Simulation summary

rev-vdW-DF2 predicts that the band of the bend of OH bonded to two Al (the 2nd highest in wavenumber of 4 such; 2 modes per cell) at the reacting site after the step O-H* + Si(nPr)Cl3 → O-Si(nPr)Cl2* + HCl on hydroxylated α-Al2O3(0001) surface with 15.3 bridging OH groups per nm² (simulation cell of 1.4 nm²) (remark: such values missed their lab check in r2SCAN+rVV10; the product may have lower forms; less sure, as it couples to atoms that were held) has a harmonic wavenumber (intensity-weighted mean) of 860 cm-1.